RuTiO₄ (P2₁/c); r²SCAN; density 5.65 g/cm³; energy above competing phases 50 meV/atom; cohesive energy 5.93 eV/atom
LiCu4Mg27O32 (Pm-3m); r2SCAN+U+rVV10; density 4.03 g/cm³
W₄CsO₁₂ (Im3̄m); r²SCAN; density 7.63 g/cm³; cohesive energy 6.09 eV/atom; states at Fermi level 0.126 per eV per atom
FeMnO₃ (Cc); r2SCAN+U; density 5.17 g/cm³; energy above competing phases 33 meV/atom [expt.: FeMnO3 (bixbyite, Ia-3): density 5.032 g/cm³ (X-ray)]
BeB₉O₁₆H₃ (P1); r²SCAN; density 3.01 g/cm³; energy above competing phases 58 meV/atom; cohesive energy 6.16 eV/atom
NbCrO₄ (I4₁md); r2SCAN+U; density 5.30 g/cm³; energy above competing phases 8 meV/atom
6H-BaRuO3 (P63/mmc); r²SCAN; density 7.07 g/cm³; energy above competing phases -27 meV/atom; cohesive energy 5.40 eV/atom; states at Fermi level 0.24 per eV per atom
NiHfS3 (P21/m); r2SCAN+rVV10; density 6.00 g/cm³; energy above competing phases 19 meV/atom; cohesive energy 5.43 eV/atom
Ni₂ScLi₃ (P3); r²SCAN; density 3.22 g/cm³; energy above competing phases 87 meV/atom; cohesive energy 3.17 eV/atom; states at Fermi level 0.58 per eV per atom
Al₂Cu₂O₅ (C2/m); r²SCAN; density 4.98 g/cm³; energy above competing phases 88 meV/atom; cohesive energy 5.33 eV/atom
FeInIrS5 (P2/m); r2SCAN+rVV10; density 5.65 g/cm³; energy above competing phases 69 meV/atom; cohesive energy 4.37 eV/atom
MoCu₃O₃ (P1̄); r²SCAN; density 6.25 g/cm³; energy above competing phases 42 meV/atom; cohesive energy 4.84 eV/atom; states at Fermi level 0.18 per eV per atom
In₂CaO₂ (P3̄m1), treated as non-magnetic; r²SCAN; density 5.54 g/cm³; cohesive energy 4.30 eV/atom; states at Fermi level 0.215 per eV per atom
Al₂Au₂Sc (Pbcm), treated as non-magnetic; r²SCAN; density 9.32 g/cm³; cohesive energy 4.27 eV/atom; states at Fermi level 0.39 per eV per atom
SnGa₂Fe (P4₂/mnm); r²SCAN; density 7.38 g/cm³; energy above competing phases 213 meV/atom; cohesive energy 3.27 eV/atom; states at Fermi level 0.25 per eV per atom
HgGa2S2 (P-3m1); r2SCAN+rVV10; density 5.85 g/cm³; energy above competing phases 74 meV/atom; cohesive energy 3.14 eV/atom